First-principles data

| compound | symmetry | functional | effective electron mass at 16° to the [111] direction [m_0] | effective electron mass at 22° to the [1−1−1] direction [m_0] | effective electron mass at 10° to the [01−1] direction [m_0] |
|---|---|---|---|---|---|
| AgNi(SO4)2 | P-1 | r²SCAN+U | 5.9 | 20 | 31 |